First-principles data

- RhAlCu$_2$ (Pmm2, No. 25), -3% equibiaxial strain in (001): PBEsol volume 12.3 Å³/atom
- C10H2Cl2O2S2 (C2/c): r2SCAN+D3(BJ) hole mass (harmonic mean over directions) 1.709 m_e
- ScPd$_6$Pb$_2$ (P-62m, No. 189): PET-MAD-S 1.6 (machine-learned potential) (remark: without LO-TO splitting) highest zone-center phonon frequency 245 cm-1
- Ag4Ru5 (I4/mmm): r2SCAN density 11.41 g/cm³, mean distance to the nearest neighbour 2.674 Å, lattice constant a 2.732 Å, lattice constant c 36.54 Å, mean distance from the Ru site to its first shell of neighbours 2.834 Å
- delta-Al$_3$Ni$_2$: HSE12 density of states within about 0.2 eV of the Fermi level 0.185 states/eV per atom
- MnSiAl$_2$ (I4/mmm, No. 139): HSE06 (remark: doubtful) volume 14.9 Å³/atom
- V$_5$CuCo$_4$ (P4/mmm, No. 123): PET-OMat-S (machine-learned potential) lowest optical phonon at the zone centre (negative if imaginary) 65.94 cm⁻¹
- In2Al3P5 (R3m): B3LYP theoretical band gap 2.41 eV
- ordered Ta$_{0.5}$Nb$_{0.5}$C (P-3m1, No. 164), P = 4 GPa: PBEsol volume 12.7 Å³/atom
- Mo2GaC (R-3m): HSE06 lowest optical phonon at the zone centre (negative if imaginary) 92.29 cm⁻¹
- MgCd4SSe4 (R3m): PET-OMat-S (machine-learned potential) elastic constant C44 13.44 GPa, Poisson's ratio (Hill average) 0.348, longitudinal speed of sound in a polycrystal 3.723 km/s, transverse speed of sound in a polycrystal 1.798 km/s, elastic Debye temperature 196.9 K
- Ba$_2$MgS$_2$Br$_2$ (I4/mmm, No. 139), +3.6% equibiaxial strain in (001): HSE06 volume 30.8 Å³/atom
- InGa2Al2P5 (I-4m2): r2SCAN theoretical band gap 1.65 eV
- dinickel silicide (Fm-3m, No. 225): PBEsol density 6.661 g/cm³, mean distance to the nearest neighbour 2.275 Å, lattice constant a 5.254 Å, mean distance from the Ni site to its 4 nearest neighbours 2.275 Å; vs expt.: Ni2Si (Pnma): density = 7.21 g/cm³ (290 K)
- orthorhombic barium indate, +1% equibiaxial strain in (001): PBEsol mean electron effective mass 0.24 m_e
- Ti4AlGa (Cmmm): PET-OMat-S (machine-learned potential) volume 16.6 Å³/atom
- InNi$_7$O$_{12}$ (Im-3, No. 204): N12 net magnetic moment 0.00 μB/atom
- Mg$_6$Ni$_2$Ag (P-3m1, No. 164): MS2 (remark: doubtful: it includes the strain energy of another functional's geometry) formation energy -0.02 eV/atom
- Mo$_{16}$AgAu (C2/m, No. 12), uniaxially strained by +0.8% along [100]: PBEsol density of states within about 0.4 eV of the Fermi level 0.861 states/eV per atom, energy relative to the unstrained cell 0.292 meV/atom, uniaxial stress, positive in tension 0.808 GPa
- Au$_2$Cu$_3$ (R-3m, No. 166): SevenNet-l3i5 (machine-learned potential) lowest optical phonon at the zone centre (negative if imaginary) 45.15 cm⁻¹
- TiNbSn2As2 (P4mm), +4.5% biaxial strain in the (001) plane: HSE06 density of states within about 0.2 eV of the Fermi level 0.314 states/eV per atom, energy relative to the unstrained cell 61.51 meV/atom, mean in-plane stress, positive in tension 9.991 GPa
- Au$_5$NiP (P4/mmm, No. 123): PET-OMat-S (machine-learned potential) volume 17.3 Å³/atom
- NbMoS$_4$, 2D sheet: MACE-MPA-0 (machine-learned potential) formation energy -0.94 eV/atom
- Sc4RhCu2In (R-3m), at 16 GPa: r2SCAN density of states within about 0.2 eV of the Fermi level 0.560 states/eV per atom